| Compound | Symmetry | Theory | Remark | ΔE_mix vs. P4/mmm ZrPtPd2 and P4/mmm TiPtPd2 [meV per atom] |
|---|---|---|---|---|
| Zr3TiPt4Pd8 | I4/mmm | r²SCAN+SOC | - | 3.213 |
| ZrTiPt2Pd4 | P4/mmm | MS-B86bl | doubtful: it includes the strain energy of another functional's geometry | 6.434 |